First-principles data

compound & symmetry & functional & lattice parameter a [Å] & c-axis lattice parameter [Å] \\
\hline
Ga4PAs3 & P-4m2 & r2SCAN & 3.971 & 11.21 \\